DFT results

When ZrOTe (P4/nmm) is calculated with HSE06, the computed band gap E<sub>g</sub> is 1.34 eV.